Calculated properties

Calculations on monoclinic (P21/c) Hf0.5Zr0.5O2 with Y on 6.25% of the cation sites and F on 3.12% of the anion sites (stress-free, one quasi-random Hf15Zr15Y2O62F2 cell) with r²SCAN+rVV10 yield an average QTAIM atomic charge of Y of 2.25 e, an average QTAIM atomic charge of Hf of 2.72 e, an average QTAIM atomic charge of Zr of 2.68 e, an average QTAIM atomic charge of O of -1.36 e and an average QTAIM atomic charge of F of -0.81 e.

With DFT-LDA, we obtain for anatase TiO2 with 4 Ta for Ti and 1 Ti vacancy in 12 formula units (lowest arrangement found, stress-free) (remark: the same calculation in r2SCAN+rVV10 missed its lab check; the rutile cell can't hold a distortion that may lower it; these methods wrongly put other TiO2 phases below rutile) a total energy referenced to the rutile polymorph of -21.4 meV per formula unit.

With DFT-LDA, we obtain for the perovskite phase of CaZrO3 ((111) layer biaxially strained by +2%, P21/c space group, pseudocubic axes a, b, c sorted from shortest to longest) (remark: the same calculation in r2SCAN+rVV10 missed its lab check; r2SCAN+rVV10 missed a lab check of how strain shifts anatase's soft mode) a soft TO mode frequency for E ∥ a of 172 cm⁻¹, an ω_soft (E ∥ b) of 172 cm⁻¹, a soft-mode wavenumber along c of 84 cm⁻¹, a relative contribution of the soft mode to the lattice dielectric constant along a of 0.16, a fractional soft-mode contribution to ε_ion along b of 0.16 and a c-axis soft-mode contribution normalized to the c-axis ionic dielectric constant of 0.68.

With r²SCAN + Boltzmann transport with a constant relaxation time, we obtain for orthorhombic K2Au3 (space group Immm) (r2SCAN-relaxed structure, a < b < c) (remark: this method missed its lab check on Hall coefficients for a constant mean free path; a component's sign depends on the scattering that is assumed; so anisotropic that a polycrystal's value can lie far from the mean) an ordinary R_H at 295 K (H ∥ a, low-field limit, negative if electron-like) of -3.64 ×10⁻¹⁰ m³/C, an ordinary low-field Hall coefficient R_H for B ∥ b at 295 K (negative for electrons) of -4.47 ×10⁻¹⁰ m³/C, a R_H (ordinary, B → 0, B ∥ c, T = 295 K, negative if electron-like) of -0.055 ×10⁻¹⁰ m³/C and a low-field ordinary Hall constant at 295 K, averaged over field directions (positive if hole-like) of -2.72 ×10⁻¹⁰ m³/C.

With r²SCAN+rVV10, we obtain for (Al, Ta) co-doped rutile TiO2 with 1 Al and 1 Ta on Ti sites in 8 formula units ((001) film, biaxial strain ε = +2%, minimum-energy configuration among those sampled, Cm space group) (remark: not checked against measurements) a fraction of O character at the top of the valence band of 0.96, a Ti weight at the conduction band minimum (CBM) of 0.85, an O weight at the conduction band minimum (CBM) of 0.08 and a Ta weight at the conduction band minimum (CBM) of 0.06.

Calculations on the reaction 3 Mo(PF3)6(g) + 2 SiH2Cl2(g) → Mo3Si(s) + SiCl4(g) + 18 PF3(g) + 2 H2(g) with ωB97M(2) with measured sublimation enthalpies and rev-vdW-DF2's formation energy of the solid (remark: the same calculation in ωB97M-V missed its lab check) yield an enthalpy of reaction at 298 K of 7.60 eV.

Calculations on the gas-phase reaction AgCl(PH3) → AgCl + PH3 with CCSD(T)//PBE0-D3(BJ) (remark: not checked against measurements) yield a bond dissociation enthalpy at 298 K of 133.3 kJ mol⁻¹.

With optB88-vdW//r²SCAN+rVV10, we obtain for the reaction O-H* + HfCp2Cl2 → O-Hf(C5H5)2Cl* + HCl (HfCp2Cl2 = dichlorobis(cyclopentadienyl)hafnium) at a full inhibitor layer of (dimethylamino)trimethylsilane (bound by SiMe3(NMe2) + H* → SiC3H9* + C2H7N; 2.5 per nm²) on amorphous HfO2 with 6.7 OH per nm² (1.19 nm² cell) (remark: not checked against measurements; one patch of a glass that a learned potential made) a saddle-point energy relative to the isolated reactants of 0.84 eV, an activation energy from the adsorbed state of 1.88 eV, a transition-state destabilization by the inhibitor (positive if raised), inhibited minus uninhibited surface at their respective best sites of 1.52 eV and an overall reaction energy, separated reactants to separated products of 1.40 eV.